First-principles data

PBEsol run on LaSb3O8 (Cm), on the lattice of LaBi3O8 finished: average electron effective mass = 1.44 mₑ
r2SCAN run on orthorhombic ordered Ge0.5Si0.5O2 (Imm2, #44), P = 7.5 GPa finished: average electron effective mass = 0.58 mₑ
PBE run on monoclinic Cr1 K1 O7 P2 (C2, #5), fixed KCrAs2O7 cell (remark: doubtful) finished: average electron effective mass = 2.72 mₑ
PBE+D3(BJ) run on hexagonal ordered W0.75Mo0.25Se2 (P-6m2, #187), ε_biax = +1% in the (0001) plane finished: average electron effective mass = 0.54 mₑ
LDA run on tetragonal ordered CdSe0.2Te0.8 (I-4, #82), ε = +4.5% along [110], all other strain components zero finished: average electron effective mass = 0.04 mₑ
r2SCAN run on rhombohedral Al1 In2 O6 Sc1 (R3, #146), +2.4% biaxial (10-10) strain at constant perpendicular cell length finished: average electron effective mass = 0.33 mₑ
WC run on aluminum arsenide, ε_biax = +0.5% in the (001) plane (remark: doubtful: the result may have an error that comes from the set-up or the analysis) finished: average electron effective mass = 0.32 mₑ [measured: unstrained AlAs (F-43m): electron mass 0.71 m_e (low temperature)]
PBE run on Al5C3N (P63mc) finished: average electron effective mass = 0.34 mₑ